First-principles data

## Ge2O8TiZr (I-4)
DFT-r2SCAN results
E_form: -2.61 eV per atom

## F5NiSc (C2/c), neutral interstitial F, calculated in a cell of 28 atoms
r2SCAN+rVV10 results
remark: not the ground state
total spin moment per cell: 9 μB
largest atomic spin magnetic moment: 2.000 μB

## Pb2SeTe(100) (Pmn21), film 4.5 angstroms in thickness
DFT-r2SCAN results
γ_surf: 0.21 J m-2

## Ca2PdZn7 (P-4m2), neutral Pd-on-Zn antisite (site 1 of 5), calculated in a cell of 30 atoms
DFT-r2SCAN results
average outward displacement of the defect's nearest neighbors: -0.012 Å
greatest distance moved by any host atom: 0.081 Å

## In7GaP4As4 (Pmm2), neutral In-on-P antisite (next to 1 Ga and 3 In), 32-atom cell, from the pure elements
r2SCAN+D3(BJ)-ATM results
remark: doubtful
E_form: 2.38 eV

## BrI11Pb4Sr2 (Pm)
DD-r2SCANH results
theoretical E_gap: 3.68 eV

## BaCrSeO6 (C2), neutral O vacancy (site 3 of 3), 27-atom cell
TPSSh results
theoretical widest DOS gap near the Fermi level EF: 1.523 eV
theoretical occupied-unoccupied gap: 1.523 eV
total spin moment per cell: 4 μB
largest atomic spin magnetic moment: 1.923 μB

## CaTiNbIr2 (I-4m2), Sc substituting for Ca, 1 in 5
DFT-r2SCAN results
electronic density of states near the Fermi level (within about 0.4 eV): 0.617 states/eV per atom